Calculated properties

At the HISS level, GaScN₂ (Cm, monoclinic) shows a calculated band gap of 3.69 eV.
According to hybrid DFT (HSE06), a film with its surfaces parallel to the (110) planes of ZnTa₈ (about 14 Å thick, with Zr for the outermost Ta) has a calculated band gap of 0.00 eV.
At the HSE03+SOC level, HgSn₂S₃ (100) (I4/mmm, tetragonal) (3.9 Å film) shows a calculated band gap of 2.07 eV.
At the rev-vdW-DF2 level, PdLaMg₂ (Cmcm, orthorhombic) shows a calculated band gap of 0.00 eV.
According to HSEsol, Al₄Ni₃Ti (100) (I4/mmm, tetragonal) (9.7 Å film) has a calculated band gap of 0.00 eV.
According to DFT (r2SCAN), Cd₄MgSe₅ (100) (I4̄, tetragonal) (9.6 Å film) has a calculated band gap of 1.18 eV.
According to hybrid DFT (HSE06), CuPt₂Co₂ (010) (Imm2, orthorhombic) (7.2 Å film) has a calculated band gap of 0.00 eV.
At the HISS level, Al₃Au₂IrHf₃ (P6̄2m, hexagonal) shows a calculated band gap of 0.00 eV.
According to WC, the (110) surface of TaNbMoMn (P4mm) (13.2 Å film) has a calculated band gap of 0.00 eV.
According to r²SCAN+D3(BJ), ZnCd₃S₃Se (010) (Cm, monoclinic) (10.2 Å film) has a calculated band gap of 2.16 eV.
According to HSE06+D3, a 2D form of orthorhombic SiAs₂ (1 layer) has a calculated band gap of 2.11 eV.
At the hybrid DFT (HSE06) level, Mg5Pd4Ni (P4/mmm) shows a calculated band gap of 0.00 eV.